First-principles data

At the PBEsol level, a neutral Al-on-Ru antisite defect in B2 RuAl in Pm-3m (supercell of 32 atoms, under aluminum-rich conditions) (remark: doubtful: it includes the strain energy of another functional's geometry) shows a formation energy of -1.05 eV. At the r2SCAN level, a neutral C vacancy (site 4 of 5) in SnSi4C5 in R3m (40-atom cell, from the pure elements) (remark: doubtful: it includes the strain energy of another functional's geometry) shows a formation energy of 3.52 eV. At the PBE+D3(BJ) level, a neutral vacancy on the W sublattice in ordered W₀.₅Mo₀.₅Se₂ in P-6m2 (24 atoms per supercell, pure elements as reference) shows a formation energy of 4.84 eV. According to PBEsol, a neutral vacancy on the O sublattice (4-fold site) in tetragonal SrTiO₃ in I4/mcm (40 atoms per supercell, pure elements as reference) has a formation energy of 5.35 eV. According to PBE+D3, a neutral P-on-In antisite defect in zinc-blende InP in F-43m (supercell of 32 atoms, under indium-rich conditions) (remark: doubtful: it includes the strain energy of another functional's geometry) has a formation energy of 2.56 eV. According to PBEsol, a neutral vacancy on the Hf sublattice in a sheet of Hf1 O3 Te1 Zr1 (24 atoms per supercell, pure elements as reference) (remark: doubtful) has a formation energy of 9.35 eV. According to MACE-MPA-0 (machine-learned potential), a neutral vacancy on the Li sublattice (next to 5 Li and 3 Sn) in Li5 Sn2 in R-3m (supercell of 28 atoms, under tin-rich conditions) has a formation energy of 0.36 eV. At the PBEsol level, a neutral In-on-Sc antisite defect in In1 O3 Sc1 in R-3 (40 atoms per supercell, pure elements as reference) shows a formation energy of 4.99 eV. According to PBEsol, a neutral vacancy on the Se sublattice (site 3 of 3) in Mg1 S3 Se3 Zn5 in P3m1 (36 atoms per supercell, pure elements as reference) has a formation energy of 3.47 eV. According to PBE, a neutral As-on-P antisite defect (site 1 of 2) in Al5 As5 Ga2 P2 in Cm (42 atoms per supercell, pure elements as reference) has a formation energy of 0.23 eV. At the PBEsol level, a neutral Ir-on-Cu antisite defect in Al3 Cu1 Ir1 Mo3 in P3m1 (32 atoms per supercell, pure elements as reference) shows a formation energy of -2.12 eV. At the PET-OMat-S (machine-learned potential) level, a neutral Li interstitial in Sn3SiO8 in Cmmm (24-atom cell, from the pure elements) shows a formation energy of -1.12 eV.